Calculations on the gas-phase abstraction Al(CH3CH(CH3)O)(CH3)2 + F → Al(CH3CH(CH3)O)(CH2)(CH3) + HF with transition-state theory with Eckart tunneling on PW6B95-D3(BJ)//ωB97X-D3(BJ) (remark: in ωB97M-V at 300 °C it's limited by collisions, so only an upper bound; overstated, as the saddle lies below the reactants; the pair may be trapped as a complex) yield a log10(k∞/cm³ molecule⁻¹ s⁻¹) at 100 °C of -9.3, a log10(k∞/cm³ molecule⁻¹ s⁻¹) at 200 °C of -9.2, a log10(k∞/cm³ molecule⁻¹ s⁻¹) at 300 °C of -9.2 and a log10(k∞/cm³ molecule⁻¹ s⁻¹) at 400 °C of -9.1. With r2SCAN with HSE06 band edges, we obtain for Pd on Si's site in HfSiO4 [I41/amd] (with the pure elements as reservoirs) (remark: not converged with the cell's size; not checked against measurements) a defect formation energy with EF halfway between the VBM and CBM of 10.23 eV and a favored charge state for the Fermi level at the gap center of -1 e. Calculations on the gas-phase reaction RhCp(CO)(NCMe) → RhCp(CO) + MeCN (NCMe: acetonitrile) with a collision-limit estimate on PBE0-D3(BJ) (remark: not checked against measurements; a ground state's spin is unsure) yield a log10 of an upper bound on the high-pressure rate constant in s⁻¹ at 200 °C of 2.7. Calculations on a surface Cu atom (bonded to 8 Cu, and to O of the adsorbate; 0.1 Å above the adsorbate-free surface's top heavy atom) beside the adsorbed product of the step CoCp(CO)2 → Co(C5H5)(CO)* + CO* on bare Cu(100) (coverage 0.99 per nm²) with RPBE ΔSCF on r2SCAN+rVV10 geometries (remark: its lab check passed, but had no case like this; the product may have lower forms) yield a binding energy of the Cu 2p3/2 photoemission line (zero at the Fermi level, calibrated using one measured line) of 932.42 eV and a Cu 2p3/2 binding energy shift relative to the substrate peak of -0.39 eV. Calculations on isolated Zr atom on defective free-standing ML 1T-TiS₂ (one V_S, upper S sublayer) (at the highest point of the minimum-energy path through the sheet) with r2SCAN+rVV10 yield an energy required to deform the sheet of 5.83 eV. With HSE06-D3(BJ)//r2SCAN+rVV10, we obtain for the ligand transfer F* + SOCl2 → Cl* + SOFCl, which hands Cl to a top Ga atom (originally bonded to 5 F) on fivefold site on the (01-12) surface of GaF₃ (in-plane supercell area: 2.01 nm2) (remark: not checked against measurements; the ligand ends on another atom) a ΔE_rxn (separated reactants → separated products) of -0.33 eV and an E_des of the gaseous product of 0.23 eV. With r2SCAN+rVV10, we obtain for the reaction SiF4(g) → SiF3* + F* (dissociative adsorption) at two neighbouring top atoms (bare C and bare C) on otherwise H-covered (000-1) surface of 4H-SiC (0.98 nm² simulation cell) a ZPE correction to the adsorption energy of the unreacted adsorbed state of 0.01 eV and a zero-point vibrational contribution to the energy of reaction, with the separated reactants as the zero of energy and the product as the final state of 0.04 eV. Calculations on a Zr interstitial in monoclinic ZrO₂ [#14] (net magnetization 0 μB (q = +4), 1 μB (q = +3)) with DFT-HSE06 (remark: an unsure charge correction; such values missed their lab check) yield an energy released on relaxing charge state +4 from the equilibrium geometry of charge state +3 to its own of 0.83 eV, a HR factor, q = +4, starting at the q = +3 geometry of 15, a ħΩ (charge +4, +4/+3 configuration coordinate) of 46 meV, an energy released on relaxing charge state +3 from the equilibrium geometry of charge state +4 to its own of 0.84 eV, a HR factor, q = +3, starting at the q = +4 geometry of 15 and a ħΩ (charge +3, +4/+3 configuration coordinate) of 46 meV. With DFT-r2SCAN, we obtain for a Zn atom (bonded to 4 O; 2.37 Å from the defect) at an O vacancy (charge 0; the missing O was bonded to 1 Ga and 3 Zn; nearest metals Zn at 1.4 Å, Ga at 1.6 Å, Zn at 2.4 Å, Zn at 2.6 Å and Zn at 3.3 Å) in a-InGaZnO (In:Ga:Zn = 1:3:6) (remark: not checked against measurements; a learned potential made the glass; includes a lasting rearrangement of the glass; with the core hole its sign may differ) an initial-state zinc 1s core-electron binding energy minus its mean value in the film without defects of -0.55 eV and an initial-state Zn 1s core-level shift (CLS) from the same atom's binding energy in the pristine structure of -0.09 eV. Calculations on a lone S ad-atom directly on NiAl(110), with no layer in between with rev-vdW-DF2 (remark: not checked against measurements) yield an adatom adsorption energy, E_ads = E(slab+atom) − E(slab) − E(atom) of -4.924 eV. With LAK on r2SCAN geometries, we obtain for an O atom (bonded to 1 Ga and 2 Zn at 1.81 to 2.01 Å) in a-InGaZnO (In:Ga:Zn = 5:1:3) (no defects, quench #6) (remark: such values missed their lab check; a learned potential made the glass) a C_Q(¹⁷O) of 2.98 MHz. With r2SCAN+rVV10, we obtain for a free-standing (010) film of 6 cation layers cut from antipolar orthorhombic (Pbca) HfO2 (indexed on a 10.0 × 5.2 × 5.0 Å cell, with 2 HF taken up on each face per 50 Å² cell) (remark: not checked against measurements) a surface stress component parallel to the 5.04 Å lattice vector (positive = tensile) of 0.08 N/m, a surface stress perpendicular to the 5.04 Å cell edge (tensile positive) of -0.18 N/m and a magnitude of the surface shear stress along the 5.04 Å cell edge of 0.00 N/m. Calculations on a surface Ti atom (bonded to 4 O, and to O of the adsorbate; 1.5 Å below the adsorbate-free surface's top heavy atom) beside the adsorbed product of the step OH* + MeOH → OMe* + H2O on hydroxylated anatase TiO₂(001) surface (4.7 terminal OH/nm²) (surface coverage 0.78 nm⁻²) with r2SCAN ΔSCF on r2SCAN+rVV10 geometries (remark: the real surface's full reconstruction is left out; its calibration, in a metal, may not carry over; the product may have lower forms; less sure for a transition metal in a compound) yield a Ti 2p3/2 binding energy (referenced to the vacuum level of the adsorbate-free surface, calibrated to one measured line) of 463.18 eV. With DFT-HSE06, we obtain for the Ge–H complex (Ge(Si)–Hᵢ) in α-quartz SiO₂ [#154] (net magnetization 0 μB (q = +1), 1 μB (q = 0)) (remark: it has rearranged away from the named sites; one charge is never the lowest (negative U); one vibration describes it poorly; such barriers missed their lab check, and real ones can be far lower) a classical hole trapping barrier from configuration-coordinate potential energy curves, defect charge 0 before capture of 1.09 eV and an Eb (Marcus), hole capture, q = 0 of 0.43 eV. With r2SCAN+rVV10, we obtain for Sn-doped tetragonal HfO₂ (P42/nmc) with 6.25% of the cation sites substituted (in-plane lattice fixed to the polar phase's (001) plane at 0% biaxial strain, most stable orientation of this phase, one Hf₃₀Sn₂O₆₄ special quasirandom structure) (remark: not checked against measurements; the tetragonal cell is distorted, and is tetragonal only on average) a mean optical dielectric constant of 4.69. With r2SCAN+rVV10, we obtain for a regular Al-O bond near the interface of amorphous Al2O3 on SnO(001) (0.4 Å into the amorphous Al2O3 from interface 1, total charge 0, reaction: Al-O + H2O → Al-OH + H-O) (remark: one path at one site in one model; may include a change elsewhere in the stack; not checked against measurements) an Ea,fwd of 0.28 eV, an ETS − EFS of 1.17 eV and an energy change of the reaction (products minus reactants) of -0.89 eV.